DFT results

Hf₄TiS₁₀ [#164] was studied in rVV10, where its calculated largest gap near EF equals 0.422 eV and its calculated energy gap between occupied and unoccupied states equals 0.422 eV.
Within PBEsol+D3(BJ), In_Ga (site 1 of 4) in Ga₆P₅Sb [#8] (1 in 18) is found to have a calculated largest gap near EF of 0.537 eV and a calculated energy gap between occupied and unoccupied states of 0.537 eV.
Within HSE06, P_N (site 1 of 4) in InAl₃N₄ [#4] (1 in 16) is found to have a calculated largest gap near EF of 3.274 eV and a calculated energy gap between occupied and unoccupied states of 3.274 eV.
Within PBEsol, In₃AlP₂As₂ [#156] is found to have a calculated largest gap near EF of 0.351 eV and a calculated energy gap between occupied and unoccupied states of 0.351 eV.
P_S (site 2 of 2) in In₇GaSe₆S₂ [#6] (1 in 4) was studied in HSE06+D3(BJ), where its calculated largest gap near EF equals 0.942 eV and its calculated energy gap between occupied and unoccupied states equals 0.000 eV.
Within BLYP, BaYAgS₂Se [#63] is found to have a calculated largest gap near EF of 1.591 eV and a calculated energy gap between occupied and unoccupied states of 1.591 eV.
Lu_Sc in wolframite-type scandium orthotantalate (1 in 4) was studied in DD-PBE0, where its calculated largest gap near EF equals 6.276 eV and its calculated energy gap between occupied and unoccupied states equals 6.276 eV.
As measured, undoped La2Sn2O7 (pyrochlore, Fd-3m) has a band gap of 4.3 eV. Si_Sn in lanthanum stannate pyrochlore (1 in 8) was studied in HSE06, where its calculated largest gap near EF equals 4.435 eV and its calculated energy gap between occupied and unoccupied states equals 4.435 eV.
Neutral V_Nb in TaNbO₅ [#9] (28-atom cell) was studied in HSE06, where its calculated largest gap near EF equals 3.074 eV, its calculated energy gap between occupied and unoccupied states equals 3.074 eV, its M_tot per cell equals 3 μB and its maximum local spin moment equals 0.834 μB.
Within r2SCAN, Cd_Ag in AgP₃O₈ [#12] (1 in 4) is found to have a calculated largest gap near EF of 2.344 eV and a calculated energy gap between occupied and unoccupied states of 0.459 eV.
Within sX-LDA, Os_Fe in K₃NaFe₂O₈ [#164] (1 in 4) is found to have a calculated largest gap near EF of 0.977 eV, a calculated energy gap between occupied and unoccupied states of 0.350 eV, a M_tot per cell of 8 μB and a maximum local spin moment of 3.389 μB.
Within HSE06, Cs_K (next to 4 Ag, 4 As, 4 K and 3 Na) in K₃NaAg₂As₂ [#6] (1 in 12) is found to have a calculated largest gap near EF of 1.451 eV and a calculated energy gap between occupied and unoccupied states of 1.451 eV.
Within PBEsol, neutral S_Se in Cd₆S₂Se₃Te [#157] (36-atom cell) is found to have a calculated largest gap near EF of 0.734 eV and a calculated energy gap between occupied and unoccupied states of 0.734 eV.
Within HSE06, neutral V_S (site 1 of 4) in KCr₅S₈ [#12] (28-atom cell) (remark: not the ground state) is found to have a calculated largest gap near EF of 0.656 eV, a calculated energy gap between occupied and unoccupied states of 0.162 eV, a M_tot per cell of 32 μB and a maximum local spin moment of 3.345 μB.
Within HSE06, Sb_Ca in K2NiF4-type calcium orthosilicate [#139] (1 in 10) (remark: doubtful: the run may have ended in a false, metastable or unconverged electronic or spin state) is found to have a calculated largest gap near EF of 3.686 eV and a calculated energy gap between occupied and unoccupied states of 0.000 eV.
Pb_Al (site 2 of 2) in defect chalcopyrite zinc aluminum telluride (1 in 10) was studied in B3PW91, where its calculated largest gap near EF equals 1.176 eV, its M_tot per cell equals 1 μB and its maximum local spin moment equals 0.155 μB.
Within HSE06, neutral V_Al in MnGaAlO₄ [#63] (28-atom cell) (remark: not the ground state) is found to have a calculated largest gap near EF of 1.150 eV, a calculated energy gap between occupied and unoccupied states of 0.000 eV, a M_tot per cell of 17 μB and a maximum local spin moment of 4.097 μB.
monoclinic aluminum orthoniobate [#12] was studied in HSE12s, where its calculated largest gap near EF equals 5.490 eV and its calculated energy gap between occupied and unoccupied states equals 5.490 eV.
Within r2SCAN, Ag_Sr (8-fold site) in Sr₃Sn₂O₇ [#63] (1 in 6) is found to have a calculated largest gap near EF of 1.941 eV and a calculated energy gap between occupied and unoccupied states of 0.000 eV.
Experiment gives undoped MgSiN2 (Pna21) a band gap of 5.6 eV (X-ray emission and absorption). Sn_Si in orthorhombic magnesium silicon nitride [#33] (1 in 8) was studied in HISS, where its calculated largest gap near EF equals 5.753 eV and its calculated energy gap between occupied and unoccupied states equals 5.753 eV.
Within rev-vdW-DF2, neutral S_Te (site 2 of 5) in WMo₃S₃Te₅ [#6] (24-atom cell) is found to have a calculated largest gap near EF of 0.513 eV and a calculated energy gap between occupied and unoccupied states of 0.513 eV.
In substituting for Mg in MgAl2O4 spinel [Fd-3m] (1 in 8) was studied in HISS, where its calculated largest gap near EF equals 5.777 eV, its calculated energy gap between occupied and unoccupied states equals 1.343 eV, its M_tot per cell equals 1 μB and its maximum local spin moment equals 0.170 μB.
Within LDA, Sb_Te (site 3 of 7) in Cd₃Zn₄Te₇ [#1] (1 in 14) is found to have a calculated largest gap near EF of 0.582 eV and a calculated energy gap between occupied and unoccupied states of 0.000 eV.
Pb substituting for Si in β-Sr2SiO4 [P21/c] (1 in 4) was studied in r2SCAN, where its calculated largest gap near EF equals 2.824 eV and its calculated energy gap between occupied and unoccupied states equals 2.824 eV.
Experiment gives undoped CdSiAs2 (I-42d) a band gap of 1.6 eV. Pd substituting for Cd in chalcopyrite CdSiAs2 [I-42d] (1 in 10) was studied in MS0 (remark: doubtful), where its calculated largest gap near EF equals 0.564 eV.
Within optB88-vdW, In₄Al₃Sb₇ [#44] is found to have a calculated largest gap near EF of 0.215 eV and a calculated energy gap between occupied and unoccupied states of 0.215 eV.
Within HSE06, Ga_Al in AgAlSiS₄ [#82] (1 in 5) is found to have a calculated largest gap near EF of 3.907 eV and a calculated energy gap between occupied and unoccupied states of 3.907 eV.
Experimentally, undoped HgSe (F-43m) has a band gap of 0.0 eV (zero-gap material). Sn_Hg in tiemannite (mercury(II) selenide) (1 in 16) was studied in PBE0-1/3, where its calculated largest gap near EF equals 1.218 eV and its calculated energy gap between occupied and unoccupied states equals 1.218 eV.
Within HSE06, Si substituting for B in a sheet of BSe (1 in 32) is found to have a calculated largest gap near EF of 3.311 eV, a M_tot per cell of 1 μB and a maximum local spin moment of 0.108 μB.
Within GW (G0W0 from r2SCAN), P_O (3-fold site) in Y₂ScAlO₆ [#12] (1 in 36) is found to have a calculated largest gap near EF of 2.799 eV and a calculated energy gap between occupied and unoccupied states of 2.184 eV.
Sb_Te (site 1 of 3) in Cd₆STe₅ [#21] (1 in 20) was studied in MS1 (remark: doubtful: the moment doesn't fit the electron count, so bands are partly filled on this k-mesh), where its calculated largest gap near EF equals 0.605 eV and its calculated energy gap between occupied and unoccupied states equals 0.000 eV.
Within r2SCAN+D3(BJ)-ATM, a neutral O vacancy (site 2 of 2) in ScGe2TaO8 [I-4] (24-atom cell) is found to have a calculated largest gap near EF of 2.681 eV and a calculated energy gap between occupied and unoccupied states of 2.681 eV.